crystal & symmetry & method & atomic volume [Å^3/atom] \\
\hline
orthorhombic Rb2I3BrF2 & Pmm2, no. 25 & PBEsol & 33.2 \\